Computed values

According to r2SCAN0, InAlN2 (P3m1) has a theoretical smallest valence-to-conduction band gap at the same k-point of 3.098 eV. Experiment gives Al0.5In0.5N (alloy, wurtzite, P63mc) an optical gap of 2.56 eV (film, sputtered on sapphire, degenerate n-type 10^20-10^21 cm-3, Burstein-Moss shifted).